DFT results

formula	symmetry	case	method	remark	result
orthorhombic CoK2O3	Cmcm	-	r2SCAN+U	-	average volume per atom 18 Å^3/atom
tetragonal CaSr2SbN	P4/mmm	-	DFT-r2SCAN	-	ΔHf -1.2 eV/atom
BeSiN2	R-3m	-	DFT-r2SCAN	-	net magnetic moment μ 0.0 Bohr magnetons per atom
tetragonal SmLa3Ca12O14	P4mm	-	DFT-r2SCAN	-	ρ_calc 4.48 g/cm^3; energy above the lowest-energy combination of other phases 27 meV atom⁻¹; total density of states (TDOS) at EF 0.06 per eV per atom
Lu2FeCoC2	P42/mcm	double counting: fixed, bands: r2scan, kelvin: 600	r2SCAN+DMFT at 600 K with a fixed double counting	-	share of the density of states projected onto magnetic ions at the poorer gap edge in dynamical mean-field theory (0 if there is no gap or a wide band sets it) 0.00 %
monoclinic Dy2Eu3Si3	C2/m	-	DFT-r2SCAN	4f moments left out; the magnetic order is undecided	largest atom-resolved magnetic moment 6.89 μ_B; magnetization 1.22 T; spin polarization ratio at the Fermi energy (absolute value) 57 %; lowest energy among non-FM spin configurations, referenced to FM 1 meV per magnetic atom
cubic RuFeMgSi	F-43m	-	DFT-r2SCAN	-	shear modulus 63 GPa; elastic modulus (E) 168 GPa
triclinic Hf2NiO6	P-1	-	r2SCAN+U	-	ρ_calc 7.90 g/cm^3; energy above the lowest-energy combination of other phases 151 meV atom⁻¹
monoclinic AlNO4	C2	-	r2SCAN+rVV10	-	calculated direct gap Eg^dir 2.26 eV
monoclinic Fe10Ni7O24	C2/m	-	r2SCAN+U	-	net magnetic moment μ 0.0 Bohr magnetons per atom
TcMn2C	Cmcm	-	DFT-r2SCAN	-	average volume per atom 11 Å^3/atom
LaSc(BH4)6	Fm-3	-	r2SCANh	-	ΔHf -0.3 eV/atom
orthorhombic RhPS	Pca21	-	DFT-r2SCAN	-	average volume per atom 15 Å^3/atom
trigonal MnCr2	P-3m1	-	r2SCAN+rVV10	-	ρ_calc 6.48 g/cm^3; energy above the lowest-energy combination of other phases 64 meV atom⁻¹; crystal binding energy relative to isolated atoms 3.59 eV/atom; total density of states (TDOS) at EF 0.83 per eV per atom
YMo16O44	P1	-	r2SCAN+U	-	energy gain of the lowest magnetic state found (collinear or noncollinear) over the trial's own order 0.0 meV per magnetic atom; stabilisation energy of non-collinear magnetic order at fixed crystal structure 0.0 meV per magnetic atom; E(lowest collinear) − E(noncollinear) 0.0 meV per magnetic atom; energy gain of noncoplanar order over the lowest coplanar or collinear state 0.0 meV per magnetic atom; net magnetization after relaxing the spin orientations 0.01 T; net magnetic moment per magnetic atom with unconstrained spin directions 0.25 μ_B
orthorhombic V2B2O5	Pna21	-	r2SCAN+U	-	ΔHf -2.4 eV/atom